DFT results

Crystal & Symmetry & System & Theory & Remark & Surface energy σ [J m⁻²] \\
\hline
L12 TiCo$_3$ & - & (311) surface plane, 6.4-Å-thick slab & MEAM (force field) & - & 2.66 \\
Ag6 Pd2 Pt1 & C2/m, #12 & (100) surface plane, 8.4-Å-thick slab & HSE06 & doubtful: it includes the strain energy of another functional's geometry & 1.11 \\
PtCuZn3 & C2/c & (001) surface, 8.7 Å film & PET-OMat-S (machine-learned potential) & - & 0.93 \\
Ba1 O6 Pt1 Te1 & P312, #149 & (11$\bar{2}$0) surface plane, 10.5-Å-thick slab & SevenNet-l3i5 (machine-learned potential) & doubtful: the cells may differ in a second way, such as a distortion that only some of them made, so their differences needn't come from the stated change & 0.90 \\
Co1 Ge3 La1 & I4mm, #107 & (100) surface plane, 4.3-Å-thick slab & r²SCAN & - & 1.13 \\
ordered AlP$_{0.6}$As$_{0.4}$ & Cm, #8 & (010) surface plane, 5.9-Å-thick slab & HISS & doubtful: it includes the strain energy of another functional's geometry & 1.06 \\
CaNi2Ga & P63/mmc & (10-10) surface, 10.6 Å film & r²SCAN+rVV10 & - & 1.90 \\
Pt1 Te1 & P4$_2$/mmc, #131 & (101) surface plane, 3.4-Å-thick slab & mBEEF & doubtful: it includes the strain energy of another functional's geometry & 0.73 \\
ZrCo4Ge6 & I-42m & (100) surface, 9.2 Å film & LDA & doubtful: it includes the strain energy of another functional's geometry & 2.15 \\
Au4 Ca1 In2 Mg1 & R$\bar{3}$m, #166 & (11$\bar{2}$0) surface plane, 9.5-Å-thick slab & HSE06 & doubtful: it includes the strain energy of another functional's geometry & 0.73 \\
Au5 Mg1 Sr1 & I$\bar{4}$m2, #119 & (100) surface plane, 3.6-Å-thick slab & rev-vdW-DF2 & doubtful: it includes the strain energy of another functional's geometry & 1.12 \\
Cu1 In1 & I4/m, #87 & (100) surface plane, 14.1-Å-thick slab & HISS & doubtful: it includes the strain energy of another functional's geometry & 0.85 \\
Cu5 Zn6 & Immm, #71 & (010) surface plane, 9.4-Å-thick slab & HSE12s & doubtful: it includes the strain energy of another functional's geometry & 1.22 \\
Ag8 Sn3 & C2/m, #12 & (100) surface plane, 13.6-Å-thick slab & PBEsol & - & 0.92 \\
ilmenite-type CaSnO$_3$ & - & (10$\bar{1}$1) surface plane, 18.2-Å-thick slab & LDA & doubtful: it includes the strain energy of another functional's geometry & 1.56 \\
Br4 In1 K3 & I4/mmm, #139 & (100) surface plane, 13.1-Å-thick slab & r²SCAN+D3(BJ)-ATM & - & 0.16 \\
ScHfRhZn & P4mm & (110) surface, 4.6 Å film & PET-OMat-S (machine-learned potential) & - & 1.36 \\
Mg2CdZn2Te5 & I-4m2 & (100) surface, 8.9 Å film & HSE03 & doubtful: it includes the strain energy of another functional's geometry & 0.28 \\
B2 Ta2 W1 & P4/mbm, #127 & (100) surface plane, 18.2-Å-thick slab & HSE06 & doubtful: it includes the strain energy of another functional's geometry & 4.12 \\
Cu1 O2 Rb1 & Cmcm, #63 & (100) surface plane, 4.9-Å-thick slab & HSE06 & - & 0.17 \\
TaNiP & Pnma & (100) surface, 6.0 Å film & r²SCAN & - & 2.58 \\
ordered In$_{0.2}$Al$_{0.8}$Sb & I$\bar{4}$, #82 & (100) surface plane, 19.7-Å-thick slab & HSE06 & doubtful: it includes the strain energy of another functional's geometry & 0.95 \\
Ca1 In1 La1 Zn1 & F$\bar{4}$3m, #216 & (110) surface plane, 10.7-Å-thick slab & LDA & doubtful: it includes the strain energy of another functional's geometry & 0.87 \\
Ag2 Ir1 Y3 & P$\bar{3}$m1, #164 & (10$\bar{1}$0) surface plane, 17.1-Å-thick slab & PBEsol & - & 1.20 \\
Sr2Zn3As2O2 & I4/mmm & (100) surface, 6.1 Å film & PBEsol & - & 0.97 \\
KMnTe2 & I-4m2 & (100) surface, 4.3 Å film & TM & doubtful: it includes the strain energy of another functional's geometry & 0.44 \\
WMo3 & Fm-3m & (110) surface, 4.4 Å film & r²SCAN & - & 3.01 \\
Ru1 Zn4 & I4/m, #87 & (110) surface plane, 8.8-Å-thick slab & HSE06 & doubtful: it includes the strain energy of another functional's geometry & 0.97 \\
Pd2 Se6 Te1 & P$\bar{3}$1m, #162 & (11$\bar{2}$0) surface plane, 10.1-Å-thick slab & SevenNet-l3i5 (machine-learned potential) & - & 0.02 \\
Cs2 H2 Pd1 & Pnnm, #58 & (001) surface plane, 10.8-Å-thick slab & optB88-vdW & doubtful: it includes the strain energy of another functional's geometry & 0.29 \\
B3 Ir1 & P6$_3$/mmc, #194 & (11$\bar{2}$0) surface plane, 4.4-Å-thick slab & PBEsol & - & 2.31 \\
SrLa4 & I4/mmm & (110) surface, 7.8 Å film & PET-OMat-S (machine-learned potential) & - & 0.49 \\